Calculated properties

r²SCAN+rVV10 run on SnF2 [#9], 119Sn Mössbauer spectroscopy finished: mean IS (vs. CaSnO3 or SnO2) = 3.64 mm/s
r2SCAN run on α-PbBiVO5 finished: stiffness matrix element C45 = 15.3 GPa, stiffness matrix element C46 = 3.0 GPa, stiffness matrix element C56 = 5.2 GPa
r²SCAN+U run on CaCoF4 [#65] finished: electron DOS effective mass = 49 m_0, N_c at 300 K = 8.7e+21 per cm³, CB1–CB2 separation within the CBM spin channel = 0.81 eV, m_h* = 33 m_0, effective hole mass for density of states calculations = 16 m_0, effective density of states at the valence band edge at 300 K = 1.6e+21 per cm³
r²SCAN+U shifted to the HSE06 gap run on NaCoZr2F11 [#12] finished: energy at which direct absorption first reaches 1 per micrometre = 5.84 eV, theoretical absorption threshold measured from the band-gap energy = 0.68 eV, energy at which direct absorption first reaches 10 per micrometre = 8.60 eV, direct optical absorption coefficient α at λ = 589 nm = 0.00 per μm, η_max of an ideal 0.5 μm thick solar cell (direct transitions only) = 0.0 %
r²SCAN+U run on Sr3Ta2VO9 [#164] finished: maximum local spin magnetic moment μ_spin within a sphere = 1.97 μB
r2SCAN run on Hg6Ge2O7 [#12] finished: number of electrons in occupied 2p states per O atom = 5.1, O 2p-band center vs. VBM (occupied states) = -2.72 eV
r2SCAN run on PdPtAl2 [#225] finished: R at λ = 450 nm = 31 %, R at λ = 550 nm = 43 %, R at λ = 633 nm = 81 %, R at λ = 650 nm = 85 %
r2SCAN run on BaIrIn4 [#51] finished: stiffness matrix element C11 = 97.1 GPa, stiffness matrix element C12 = 49.3 GPa, stiffness matrix element C13 = 27.5 GPa, stiffness matrix element C22 = 101 GPa, stiffness matrix element C23 = 40.3 GPa, stiffness matrix element C33 = 75.3 GPa
r2SCAN run on Ni3RhGe2 [#26] finished: ε_2^inter(3 eV) = 13, ε_2^inter(5 eV) = 10
r²SCAN+rVV10 run on CaPb2O2Cl2 [#12] finished: valence-band hole effective mass at an angle of 13° to the reciprocal axis c* = 1.7 m_0, b-axis hole effective mass = 7.9 m_0, hole effective mass at 13 degrees from the crystallographic a direction = 13 m_0
r2SCAN run on Hf3NiPd2GaAl2 [#38] finished: ratio of absorption cross-section to particle volume for a small sphere suspended in water at wavelengths of 400 to 700 nm = 13 μm²/μm³, ratio of absorption cross-section to particle volume for a small sphere suspended in water at wavelengths of 700 to 1350 nm = 3.7 μm²/μm³
r2SCAN run on TlSn2(PO4)3 [#167] finished: bulk-to-shear modulus ratio = 2.43, compressional wave velocity = 6.49 km s⁻¹, transverse sound velocity = 3.34 km s⁻¹, average elastic wave velocity v_m = 3.74 km s⁻¹, Debye temperature (Θ_D) = 463 K, glass limit of κ_lat = 1.3 W m-1 K-1
r2SCAN run on fcc NiH finished: formation energy = -0.01 eV/atom; vs experiment: formation enthalpy -4.4 kJ/mol
r²SCAN+rVV10 shifted to the HSE06 gap run on RbLaVS4 [#2] finished: static index of refraction (electronic only) = 2.32, high-frequency dielectric constant ε_∞ = 5.38, n(589 nm) = 2.33, birefringence Δn at long wavelengths = 0.296, birefringence at 589 nm = 0.775, energy at which direct absorption first reaches 1 per micrometre = 1.87 eV
r2SCAN run on RhPt9In2 [#123] finished: number of electrons in occupied 4d states per Rh atom = 8.1, DOS-weighted average of E − E_F over occupied Rh 4d states = -2.80 eV, number of electrons in occupied 5d states per Pt atom = 9.0, DOS-weighted average of E − E_F over occupied Pt 5d states = -3.34 eV, number of electrons in occupied 5s states per In atom = 1.1, DOS-weighted average of E − E_F over occupied In 5s states = -6.87 eV
r2SCAN run on Ti6MoRu [I4/mmm] finished: number of electrons in occupied 3d states per Ti atom = 2.9, DOS-weighted average of E − E_F over occupied Ti 3d states = -1.30 eV, number of electrons in occupied 4d states per Mo atom = 5.6, DOS-weighted average of E − E_F over occupied Mo 4d states = -1.74 eV, number of electrons in occupied 4d states per Ru atom = 7.4, DOS-weighted average of E − E_F over occupied Ru 4d states = -2.66 eV
r²SCAN+rVV10 run on Na4ZnBr6 [#9] finished: formation energy = -1.53 eV/atom
r2SCAN run on Dy3CuGeS7 [#173] finished: energy offset between the first and second valence bands = 0.00 eV
r2SCAN run on MgHf2Pt2 [#127] finished: N_5d(E_F) of Hf in states/(eV·Hf atom) = 0.98, N_5d(E_F) of Pt in states/(eV·Pt atom) = 0.18
r²SCAN+rVV10 run on KInAs [#12] finished: As 4s-band center vs. VBM (occupied states) = -10.31 eV, number of electrons in occupied 4p states per As atom = 4.1, As 4p-band center vs. VBM (occupied states) = -2.19 eV
r²SCAN+U+rVV10 run on NiSbO2Cl [#11] finished: Curie–Weiss temperature = -47 K
r2SCAN run on LaCu2Al5 [#71] finished: number of electrons in occupied 3p states per Al atom = 2.3, DOS-weighted average of E − E_F over occupied Al 3p states = -3.72 eV
r2SCAN run on CaRhPtGa2 [#119] finished: ε_2^inter(3 eV) = 8.6, ε_2^inter(5 eV) = 4.8
r²SCAN+rVV10 run on Ba2FeS3 [Pnma] finished: electron DOS effective mass = 15 m_0, N_c at 300 K = 1.5e+21 per cm³, CB1–CB2 separation within the CBM spin channel = 0.00 eV, m_h* = 9.9 m_0, effective hole mass for density of states calculations = 6.5 m_0, effective density of states at the valence band edge at 300 K = 4.1e+20 per cm³
r2SCAN run on Y2Zn2Se [#166] finished: unscreened Drude plasma energy = 3.98 eV, smallest principal Drude plasma energy ħω_p = 3.39 eV, lowest-energy plasmon = 14.45 eV, −ε′/ε″ (633 nm) = 0.30, total solar absorptance of an opaque surface = 48 %, visible transmittance T_vis at a film thickness of 10 nm = 50 %
r2SCAN run on K6CuF12 [#148] finished: electric field gradient V_zz at K = -1.64 ×10²¹ V/m², K-site field-gradient asymmetry parameter = 0.83, size of the K NMR quadrupolar coupling C_Q = 2.39 MHz, position of the highest-frequency peak in the potassium NQR spectrum = 1.33 MHz, electric field gradient V_zz at Cu = -0.112 ×10²¹ V/m², Cu-site field-gradient asymmetry parameter = 0.00
r²SCAN+rVV10 run on Ba3P [#166] finished: mean Bader atomic volume of barium = 57.2 Å^3, mean Bader atomic volume of phosphorus = 44.0 Å^3
r2SCAN run on La2Rh3Al5 [#72] finished: G-modulus = 38.5 GPa, tensile modulus = 103 GPa, Poisson ratio (ν) = 0.34, volumetric mass density = 6.26 g/cc, inverse volume compressibility = 108 GPa, A_U = 0.52
r2SCAN run on Ba2Cu2O3 [C2/m] finished: bulk modulus K = 52 GPa
r2SCAN run on MgFe2Rh3 [#123] finished: average volume per atom = 13.9 A^3/atom
r2SCAN run on BaMgPt2In [#119] finished: formation energy = -0.83 eV/atom
r²SCAN+rVV10 run on C12H8N2O4S3 [#18] finished: formation energy = -0.03 eV/atom